Task: estimate the rVV10 result for the (110) surface plane of tetragonal Mg2Rh (I4/mmm) (11.2 Å film) (remark: doubtful).
Answer: electronic DOS in a window of about ±0.2 eV centered on the Fermi energy 0.471 states/eV per atom

Task: estimate the r²SCAN result for SrIrZn2 (R-3m).
Answer: electronic DOS in a window of about ±0.2 eV centered on the Fermi energy 0.542 states/eV per atom and mean carrier speed at the Fermi energy 4.420 10⁵ m/s